According to r2SCAN+rVV10, the reaction MoO2Cl2 → MoO2Cl* + Cl* on bare cubic TaN(100), distorted (1.54 nm² cell) (remark: not checked against measurements; a structure isn't fully relaxed; the ideal slab's distortion is peculiar to this cell; the product is barely a minimum) has a ΔE_rxn (separated reactants → adsorbed products) of -5.95 eV.